Simulation summary

ωB97M-V without VV10//ωB97X-D3(BJ) run on gaseous PbS, name: lead monosulfide (remark: not checked against measurements) finished: mean static electronic polarizability = 9.87 Å³